Computed values

1. La2GaNiO6 (space group R-3, No. 148): DFT (PBEsol) (remark: without LO-TO splitting) highest optical phonon frequency at Γ 672 cm^-1
2. In2BiSbS6 (space group Pmn21, No. 31), biaxially strained by +1.5% in the (100) plane: hybrid DFT (HSE06) (remark: without LO-TO splitting) highest optical phonon frequency at Γ 343 cm^-1
3. MgIn2TiO6 (space group R3, No. 146): DFT (PBEsol) (remark: without LO-TO splitting) highest optical phonon frequency at Γ 661 cm^-1
4. α-ZnP2 (space group P43212, No. 96), uniaxially strained by -2.25% along [001], zero transverse strain: DFT (PBEsol) (remark: without LO-TO splitting) highest optical phonon frequency at Γ 485 cm^-1
5. Rb2ThPbSeS3 (space group Pm, No. 6): SevenNet-0 (machine-learned potential) (remark: without LO-TO splitting) highest optical phonon frequency at Γ 258 cm^-1
6. Pb2Be4S3Se3 (space group P3m1, No. 156): DFT (r2SCAN) (remark: without LO-TO splitting) highest optical phonon frequency at Γ 519 cm^-1
7. LaMnFeGe2 (space group I-4m2, No. 119), in the unit cell of LaMnFeSi2: DFT (PBEsol) (remark: without LO-TO splitting) highest optical phonon frequency at Γ 318 cm^-1
8. Ta2W2Ru (space group I4/mmm, No. 139): DFT (r2SCAN) (remark: without LO-TO splitting) highest optical phonon frequency at Γ 207 cm^-1
9. Y2Pd4AlGa3 (space group Amm2, No. 38): MACE-MPA-0 (machine-learned potential) (remark: without LO-TO splitting) highest optical phonon frequency at Γ 291 cm^-1
10. CaSn2As (space group P4/mmm, No. 123), in the unit cell of CaSn2Sb: hybrid DFT (HSE06) (remark: without LO-TO splitting) highest optical phonon frequency at Γ 163 cm^-1
11. CuGa2AsS2 (space group I-4m2, No. 119): DFT (PBEsol) (remark: without LO-TO splitting) highest optical phonon frequency at Γ 344 cm^-1
12. V2MoO8 (space group Cmm2), +1% uniaxial strain along [100]: DFT (r2SCAN) (remark: without LO-TO splitting) highest optical phonon frequency at Γ 1003 cm^-1